DFT results

formula, symmetry, functional, formation energy per atom [eV/atom]
tantalum niobium selenide TaNbSe5, P2/m, SevenNet-l3i5 (machine-learned potential), -0.43
SiSn, F-43m, SevenNet-l3i5 (machine-learned potential), 0.16
Li-Ba-Pr-Cr compound Li4BaPrCr8, Ima2, PBE, 0.74
silver scandium fluoride AgScF4, R-3m, SevenNet-0 (machine-learned potential), -2.88
Ga3PAsSb, Imm2, WC, -0.23
MoGeSi, I4mm, optB86b-vdW, -0.29
TaCu3As2I2, Cmm2, PBEsol, -0.08
Na2SrPbS4, I-42m, PBEsol, -1.00